With RPBE//r2SCAN+rVV10, we obtain for the reaction Hf(CF3COO)3* + F* → Hf vacancy + HfF(CF3COO)3(g) at a top Hf atom (originally bonded to 6 F; already out on the surface, 6.3 Å from its lattice site) on F-terminated m-HfO2(-111) (18.3 F nm⁻²) (in a rebuilt form of the surface, 1.31 nm² cell) (remark: not checked against measurements; includes a rearrangement of the surface; the surface has many rebuilt forms, and lower ones may exist; the surface is metastable, as it has a lower form) a ΔE_des of the etch product of 0.33 eV.